[r2SCAN+rVV10] clean NiSi(010) surface (indexed in Pnma with b as the shortest axis), surface Si atom (bonded to 4 Ni and Si, and to Ti of the adsorbate; 0.2 Å above the adsorbate-free surface's top heavy atom) beside intact adsorbed Ti(OiPr)4, areal coverage of 0.44 per square nanometer (remark: the thin slab distorts; the surface is metastable, as it has a lower form; partly dissociated, with a bond stretched by over 18%): length of the shortest silicon–nickel bond = 2.27 Å, Si-Ni bond length (max) = 2.45 Å, bond distance R(Si–Si) = 2.48 Å, bond length between surface Si and adsorbate Ti = 2.63 Å